hexagonal lanthanum oxide (P-3m1), Sc atom occupying a La lattice site, charge +1, spin 1/2, about Cs symmetry, nucleus: La with 7 O at 2.34 to 2.80 Å, 2.8 Å from the atom with the most spin, mean of 2 alike by HSE06 hybrid DFT (remark: the isotropic part lacks core polarization) => smallest-magnitude principal value of the ¹³⁹La hyperfine tensor -10.7 MHz, intermediate-magnitude principal value of the ¹³⁹La hyperfine tensor -12.0 MHz, eigenvalue of the ¹³⁹La hyperfine interaction tensor with the largest absolute value -14.0 MHz